formula & space group & case & functional & result \\
\hline
Ca3Mg4 & P63/m & - & AM05 & average DOS within approximately ±0.4 eV of the Fermi level 0.771 states/eV per atom \\
tetragonal ZnAgY$_{4}$ (110) surface & #123 & 5.0 Å film & WC & theoretical bandgap 0.00 eV \\